compound	space group	system	functional	remark	surface energy [J m-2]
cubic Co$_{2}$ZnSi(110) surface	Fm-3m	film thickness 7.9 Å	DFT (LDA)	doubtful: it includes the strain energy of another functional's geometry	2.15
tetragonal CaNbIr$_{2}$Al(100) surface	I-4m2	film thickness 4.1 Å	SG4	doubtful: it includes the strain energy of another functional's geometry	1.76
Mg5Au6Ga	Immm	(001) surface, 6.9 Å film	DFT (r2SCAN)	-	0.93
VMo2	I4/mmm	(001) surface, 18.4 Å film	DFT (r2SCAN)	-	3.83
rhombohedral BaSrNCl(11-20) surface	R3m	film thickness 3.9 Å	r2SCAN+D4+SOC	-	0.48
orthorhombic Ba$_{2}$ZnAl$_{2}$(010) surface	Immm	film thickness 10.3 Å	HISS+SOC	doubtful: it includes the strain energy of another functional's geometry	0.73
tetragonal Ti$_{4}$Mo(110) surface	I4/m	film thickness 10.1 Å	DFT (r2SCAN)	-	1.77
Sr2CdSb2	Cmc21	(100) surface, 7.1 Å film	DFT (r2SCAN)	-	0.78
orthorhombic lithium tantalate (LiTaO$_{3}$)	Cmcm	(010) facet, film thickness 11.3 Å	MACE-MPA-0+D3(BJ) (machine-learned potential)	-	2.87
tetragonal VRh(110) surface	P4/mmm	film thickness 21.0 Å	WC	doubtful: it includes the strain energy of another functional's geometry	2.85
monoclinic Pb$_{2}$Sn$_{4}$S$_{3}$Se$_{3}$(110) surface	P2/m	film thickness 10.8 Å	DFT (PBEsol)	-	0.39
tetragonal tin monosulfide (SnS)	P4/nmm	(110) facet, film thickness 8.8 Å	hybrid DFT (HSE06)	doubtful: it includes the strain energy of another functional's geometry	0.15
monoclinic RaS$_{2}$(010) surface	C2/c	film thickness 9.6 Å	optB86b-vdW	doubtful: it includes the strain energy of another functional's geometry	0.68
FeCo2Ni2	R3m	(11-20) surface, 7.4 Å film	DFT (LDA)	doubtful: it includes the strain energy of another functional's geometry	3.34
tetragonal Co$_{3}$CuAl$_{2}$(110) surface	P4mm	film thickness 3.9 Å	HISS	doubtful: it includes the strain energy of another functional's geometry	1.49
rhombohedral FeRh$_{4}$Si$_{2}$(10-11) surface	R-3m	film thickness 3.5 Å	hybrid DFT (HSE06)	doubtful: it includes the strain energy of another functional's geometry	2.03
orthorhombic BaSr$_{2}$Pd(001) surface	Cmcm	film thickness 10.4 Å	hybrid DFT (HSE06)	doubtful: it includes the strain energy of another functional's geometry	0.33
tetragonal Ti$_{4}$N$_{3}$(100) surface	I4/mmm	film thickness 10.4 Å	HISS	doubtful: it includes the strain energy of another functional's geometry	1.72
hexagonal Sr$_{2}$Pt$_{3}$Zn$_{6}$(10-10) surface	P-62m	film thickness 13.3 Å	DFT (r2SCAN)	-	0.96
Cs2AuH5	I4mm	(100) surface, 15.5 Å film	hybrid DFT (HSE06)	-	0.14
orthorhombic perovskite yttrium indium oxide(001) surface	-	film thickness 8.2 Å	r2SCAN+D3(BJ)	-	1.65
hexagonal Hf$_{4}$InC$_{2}$As(11-20) surface	P-6m2	film thickness 8.3 Å	DFT (LDA)	doubtful: it includes the strain energy of another functional's geometry	2.47
monoclinic magnesium pyrovanadate (Mg$_{2}$V$_{2}$O$_{7}$)	C2/m	(110) facet, film thickness 5.0 Å	MS1	doubtful: it includes the strain energy of another functional's geometry	0.54
orthorhombic VNiGe(110) surface	Pnma	film thickness 7.7 Å	r2SCAN+rVV10	-	2.46
tetragonal MnCo$_{4}$(110) surface	I4/m	film thickness 7.7 Å	hybrid DFT (HSE06)	doubtful: it includes the strain energy of another functional's geometry	2.04
Hf2CN	P4/nmm	(100) surface, 8.0 Å film	r2SCAN+SOC	doubtful: it includes the strain energy of another functional's geometry	3.47
tetragonal Sc$_{2}$PdAg(110) surface	P4/mmm	film thickness 7.0 Å	DFT (r2SCAN)	-	1.24
rhombohedral cesium strontium bromide (CsSrBr$_{3}$)	R3c	(11-20) facet, film thickness 12.5 Å	SCAN+rVV10	doubtful: it includes the strain energy of another functional's geometry	0.28
Pb3SnS3Se	R3m	(11-20) surface, 6.3 Å film	DFT (LDA)	doubtful: it includes the strain energy of another functional's geometry	0.54
tetragonal TiNiAl$_{2}$(110) surface	P4/mmm	film thickness 8.0 Å	MACE-MPA-0 (machine-learned potential)	-	1.64
tetragonal BaSrZr$_{2}$O$_{6}$(100) surface	I-42m	film thickness 5.8 Å	MACE-MPA-0 (machine-learned potential)	-	0.85
tetragonal CaLa$_{4}$Y(101) surface	P4/mmm	film thickness 10.7 Å	HSEsol	doubtful: it includes the strain energy of another functional's geometry	0.84